First-principles data

The (0001) surface plane of dihafnium sulfide (#194) was studied in r2SCAN+rVV10, where its specific surface energy equals 1.7 J/m^2.